Calculated properties

Crystal, Case, Theory, Remark, Result
α-cristobalite SiO2(101) with 4.9 single silanols per nm², "etch step (*O)3Sn(OH) + HF(g) + H2O(g) → (*O)3SnF + H2O(g) + H2O(g) (HF replacing OH, with H2O as the proton's relay; Sn in place of the reacting Si atom), 1.63 nm² cell", rev-vdW-DF2//r2SCAN+rVV10, "r2SCAN+rVV10 missed its lab check on barriers; a barrierless path may exist; a higher saddle may lie on the way; a lower adsorbed state, with the proton already passed, may exist; the saddle covers only a later part of the step", "activation barrier relative to the adsorbed reactants 0.31 eV; overall reaction barrier, taken as the greatest climb from any state to a later one on the energy profile including desorption 1.47 eV"
amorphous Si3N4 with 4.3×10¹⁴ cm⁻² NH2 and 4.3×10¹⁴ cm⁻² NH, "reaction N-H* + Hf(MeCp)2Me(OMe) → N-Hf(MeCp)2(OMe)* + CH4 (Hf(MeCp)2Me(OMe) = methoxo(methyl)bis(methylcyclopentadienyl)hafnium), 1.16 nm² cell", ωB97M-V//r2SCAN+rVV10, r2SCAN+rVV10 missed its lab check on barriers; its edge-sharing tetrahedra may be unusually reactive; one patch of a glass that a learned potential made; the slab has a lower form, activation energy from the adsorbed state 1.14 eV; saddle-point energy relative to the isolated reactants -0.03 eV
Si(110) with H termination away from the reaction site, "reaction Cl* + H* → HCl(g) (recombinative desorption) at two bonded surface atoms (Si-Cl and Ge-H), 1.25 nm² cell", HSE06-D3(BJ)//r2SCAN+rVV10 with a CCSD(T) cluster correction, r2SCAN+rVV10 missed its lab check on barriers, "activation energy Ea 2.57 eV; barrier for the back reaction of the adsorbed products 0.14 eV; energetic span of the reaction path, desorption included (largest rise from any state to a later one) 2.69 eV"
"Si(100)-(2×1), with one H on each dimer atom", "etch step (*Ge)2(*SiH)SiF + HF(g) → (*Ge)2SiF2 + *SiH2 (HF breaking the Si-Si dimer bond; Ge in place of two of the site's Si neighbours), 1.18 nm² cell", r2SCAN+rVV10, this method missed its lab check on barriers, activation barrier relative to the adsorbed state 1.47 eV; ΔETS (relative to the separated reactants) 1.10 eV; reverse barrier 2.69 eV
4H-SiC(000-1) with H on all other sites, "reaction SiH2Cl2(g) → SiHCl2* + H* (dissociative adsorption) at two neighbouring top atoms (bare C and bare C), 0.98 nm² cell", rev-vdW-DF2//r2SCAN+rVV10, r2SCAN+rVV10 missed its lab check on barriers; a spin crossing wasn't calculated; its electronic state is in doubt, activation barrier relative to the adsorbed state 0.08 eV; energy of the transition state above the separated reactants -0.31 eV; reverse barrier 4.21 eV; effective energy barrier (largest climb from any state to any later state on the path) 0.08 eV
bare Mo(110), "reaction benzotriazole → C6H4N3* + H* (by N-H scission), 1.12 nm² cell", optB88-vdW//r2SCAN+rVV10, r2SCAN+rVV10 missed its lab check on barriers, activation energy from the adsorbed state 0.96 eV; saddle-point energy relative to the isolated reactants -2.53 eV
clean tungsten (110) surface, "reaction C2H3O2* + H2O → AcOH + OH* at a full inhibitor layer of acetic acid (bound by AcOH → C2H3O2* + ½ H2; 7.4 per nm²), 1.48 nm² cell", optB88-vdW//r2SCAN+rVV10, r2SCAN+rVV10 missed its lab check on layers' densities and losses; a higher saddle may lie on the way; an unconfirmed saddle, activation energy from the adsorbed state 2.35 eV; saddle-point energy relative to the isolated reactants 2.13 eV
"amorphous Si2N2O with surface coverages of 1.7 nm⁻² for NH2, 3.4 nm⁻² for OH and 3.4 nm⁻² for NH", "reaction N-H* + GeCl4 → N-GeCl3* + HCl, 1.18 nm² cell", HSE06-D3(BJ)//r2SCAN+rVV10, r2SCAN+rVV10 missed its lab check on barriers; includes a surface proton's move; its edge-sharing tetrahedra may be unusually reactive; one patch of a glass that a learned potential made; the slab has a lower form, activation energy from the adsorbed state 0.71 eV
Si32P4O74 supercell representing PSG with Si/P = 8, "reaction P-O + H2O → P-OH + H-O of one molecule with one P-O bond, at the bond with the lowest transition state found", PBE0-D3(BJ) on r2SCAN+rVV10 geometries, "barely checked against measurements; the glass is a bond-switching model; probably about 0.2 eV too low, to judge by coupled cluster on molecules; a higher saddle may lie on the way; the H passes by way of another atom", E_act with respect to the molecule's most favorable state next to the bond 1.32 eV
bare Cu(111), "reaction ethanedithiol → C2H5S2* + H* (by S-H scission; ethanedithiol = 1,2-ethanedithiol), 0.88 nm² cell", RPBE//r2SCAN+rVV10, r2SCAN+rVV10 missed its lab check on barriers, activation energy from the adsorbed state 0.42 eV; saddle-point energy relative to the isolated reactants 0.71 eV
otherwise clean Ge(001)-2×1, "reaction SiH2Cl* → SiH2* + Cl* (decomposition of an adsorbed fragment; the group's Cl moves to a surface Ge atom that is three or more bonds from its site, and its Si atom bonds to a surface Ge atom that is two bonds from its site) at the two atoms of one dimer (Ge-SiH2Cl and Sn-Cl), 2.56 nm² cell", HSE06-D3(BJ)//r2SCAN+rVV10, "r2SCAN+rVV10 missed its lab check on barriers; a higher saddle may lie on the way; a lower path may exist; a state with two lone dangling bonds may have a lower, spin-polarized form; other bonds change too", activation energy Ea 1.40 eV; reverse barrier 0.77 eV
otherwise H-passivated Ge(001)-2×1 surface, "reaction SiH2Cl* + H* → SiH2* + HCl(g) (elimination from an adsorbed fragment; the group's Cl leaves with the other site's H) at neighbouring atoms of two dimers in one row (Ge-SiH2Cl and Ge-H), 2.56 nm² cell", HSE06-D3(BJ)//r2SCAN+rVV10 with a ωB97M-V cluster correction, not checked against measurements, activation energy relative to the initial point of the path 2.90 eV
clean Ge(001)-2×1, "reaction SiH3CH3(g) → SiH2CH3* + H* (dissociative adsorption; SiH2CH3 goes to the Ga atom and H to the Ge atom) at the two atoms of one dimer (bare Ge and bare Ga), 2.56 nm² cell", rev-vdW-DF2//r2SCAN+rVV10, r2SCAN+rVV10 missed its lab check on barriers; one fragment hasn't reached its own site, activation barrier relative to the adsorbed state 0.77 eV; energy of the transition state above the separated reactants 0.40 eV; effective energy barrier (largest climb from any state to any later state on the path) 0.77 eV
a-Al2O3 with an OH site density of 7.2 sites/nm², "reaction C2H6ClOSi* + H* → C2H7ClOSi at a full inhibitor layer of dichlorodimethylsilane (bound by SiMe2Cl2 + H* → SiC2H6Cl* + HCl; 3.6 per nm²), 1.11 nm² cell", HSE06-D3(BJ)//r2SCAN+rVV10, r2SCAN+rVV10 missed its lab check on layers' densities and losses; one patch of a glass that a learned potential made; the slab has a lower form, "reaction barrier 0.71 eV; ΔE_rxn to the adsorbed products 0.64 eV; E_rxn, separated final state 1.51 eV; reaction energy for desorption of the gaseous product 0.87 eV"
bare TiN(100), "reaction thiophene → C4H3S* + H* (by C-H scission, with the H going to the surface's N), 1.16 nm² cell", rev-vdW-DF2//r2SCAN+rVV10, r2SCAN+rVV10 missed its lab check on barriers; its electronic state is in doubt, activation energy from the adsorbed state 1.41 eV; saddle-point energy relative to the isolated reactants 0.51 eV
amorphous HfO2 with 6.7 OH per nm², "reaction pyrrole → NC4H4* + H* (by N-H scission), 1.19 nm² cell", r2SCAN+rVV10, "this method missed its lab check on barriers; a higher saddle may lie on the way; an approximate top, which may be no true saddle; one patch of a glass that a learned potential made", activation energy from the adsorbed state 0.55 eV; saddle-point energy relative to the isolated reactants -0.34 eV